Computed values

## cyclo[CH(SiH3)CHCHCHCH] adsorbate on the Si-terminated (112) facet of tetragonal MoSi2
rev-vdW-DF2 results
remark: this method missed its lab check on binding energies
harmonic Gibbs free energy of adsorption at 10 Pa and 200 °C: -0.28 eV
harmonic Gibbs free energy of adsorption at 10 Pa and 300 °C: 0.01 eV
harmonic Gibbs free energy of adsorption at 10 Pa and 400 °C: 0.29 eV

## cyclo[CH2CH2CH2CH2CH2]* on Ru(10-15)
r2SCAN+rVV10//rev-vdW-DF2 results
remark: the same calculation in rev-vdW-DF2 missed its lab check on binding energies
harmonic Gibbs free energy of adsorption at 10 Pa and 200 °C: 0.16 eV
harmonic Gibbs free energy of adsorption at 10 Pa and 300 °C: 0.41 eV
harmonic Gibbs free energy of adsorption at 10 Pa and 400 °C: 0.66 eV

## C2H2 adsorbed on the Mo (321) facet
rev-vdW-DF2 results
remark: this method missed its lab check on binding energies
harmonic Gibbs free energy of adsorption at 10 Pa and 200 °C: -2.60 eV
harmonic Gibbs free energy of adsorption at 10 Pa and 300 °C: -2.34 eV
harmonic Gibbs free energy of adsorption at 10 Pa and 400 °C: -2.09 eV

## iPr-dad adsorbed on Ni(111), iPr-dad: 1,4-diisopropyl-1,4-diazabutadiene
optB88-vdW//rev-vdW-DF2 results
remark: the same calculation in rev-vdW-DF2 missed its lab check on binding energies
harmonic Gibbs free energy of adsorption at 10 Pa and 200 °C: -1.10 eV
harmonic Gibbs free energy of adsorption at 10 Pa and 300 °C: -0.78 eV
harmonic Gibbs free energy of adsorption at 10 Pa and 400 °C: -0.46 eV

## C2H2 adsorbed on the Rh (111) facet
optB88-vdW//rev-vdW-DF2 results
remark: the same calculation in rev-vdW-DF2 missed its lab check on binding energies
harmonic Gibbs free energy of adsorption at 10 Pa and 200 °C: -1.48 eV
harmonic Gibbs free energy of adsorption at 10 Pa and 300 °C: -1.22 eV
harmonic Gibbs free energy of adsorption at 10 Pa and 400 °C: -0.97 eV

## Zn(Me-amd)(C2H5) adsorbed on Ir(111), Me-amd: N,N'-dimethylacetamidinate
r2SCAN+rVV10//rev-vdW-DF2 results
remark: the same calculation in rev-vdW-DF2 missed its lab check on binding energies
harmonic Gibbs free energy of adsorption at 10 Pa and 200 °C: -1.87 eV
harmonic Gibbs free energy of adsorption at 10 Pa and 300 °C: -1.51 eV
harmonic Gibbs free energy of adsorption at 10 Pa and 400 °C: -1.15 eV

## Ti(CH3)Cl3/TiSi2(021) adsorption system (C49 phase, Si outermost layer, axes ordered a < c < b)
r2SCAN+rVV10//rev-vdW-DF2 results
remark: the same calculation in rev-vdW-DF2 missed its lab check on binding energies
harmonic Gibbs free energy of adsorption at 10 Pa and 200 °C: 0.75 eV
harmonic Gibbs free energy of adsorption at 10 Pa and 300 °C: 0.99 eV
harmonic Gibbs free energy of adsorption at 10 Pa and 400 °C: 1.22 eV

## Ni(PF3)4 adsorbed on Ni/Si-terminated NiSi(010) (axes b < a < c)
r2SCAN+rVV10//rev-vdW-DF2 results
remark: the same calculation in rev-vdW-DF2 missed its lab check on binding energies; the surface itself rearranges
harmonic Gibbs free energy of adsorption at 10 Pa and 200 °C: 0.81 eV
harmonic Gibbs free energy of adsorption at 10 Pa and 300 °C: 1.08 eV
harmonic Gibbs free energy of adsorption at 10 Pa and 400 °C: 1.35 eV